Computed values

When La4FeCuCo2Ge8 (space group Cm) is calculated with DFT-HSE06, the calculated band gap E_g is 0.00 eV.

When the (001) face of Y3Cu2Zn4 (space group C2/m, no. 12) (7.6 Å film) is calculated with HSE03, the calculated band gap E_g is 0.00 eV.

When Sc3RhAl3Si2 (space group P-62m, no. 189) is calculated with r2SCAN+rVV10, the calculated band gap E_g is 0.00 eV.

We ran sX-LDA on the (0001) face of AcAt3 (space group P63/m, no. 176) (7.4 Å film) and found that its calculated band gap E_g is 2.67 eV.

When Y2CrMnO6 (space group P21/c, no. 14) is calculated with DFT-HSE06 (remark: not the ground state), the calculated band gap E_g is 2.35 eV.

As measured, bulk CdF2 (cubic fluorite, Fm-3m) has a band gap of 8.0 eV. When the (110) face of cadmium(II) fluoride (space group P42/mnm, no. 136) (10.8 Å film) is calculated with WC, the calculated band gap E_g is 2.43 eV.

When NaNpCO5 (space group Pmn21, no. 31) is calculated with HISS, the calculated band gap E_g is 5.69 eV.

When ZrNH (space group F-43m, no. 216) is calculated with DFT-r2SCAN, the calculated band gap E_g is 2.11 eV.

We ran DFT-PBEsol on the (010) face of CaMgAuIn (space group Cmc21, no. 36) (10.4 Å film) and found that its calculated band gap E_g is 0.00 eV.

We ran HISS on In3Ga2P4Sb (space group Cm, no. 8) and found that its calculated band gap E_g is 1.42 eV.

When a (100)-oriented slab of Ba3Al2Sn2 (about 11 Å thick, with In for the outermost Al) is calculated with vdW-DF2, the calculated band gap E_g is 0.00 eV.

We ran HISS on the (001) face of Fe2Pd5 (space group C2/c, no. 15) (3.5 Å film) and found that its calculated band gap E_g is 0.00 eV.